silicon-I, Y_Si, charge +1, atom: Y with 8 Si at 2.69 to 3.34 Å, part of the defect by r2SCAN ΔSCF (remark: such values missed their lab check, which had only other elements; one k-point can split like atoms by about 0.3 eV) → Y 3d initial-state CLS vs. Y_Si (q = -1) 0.57 eV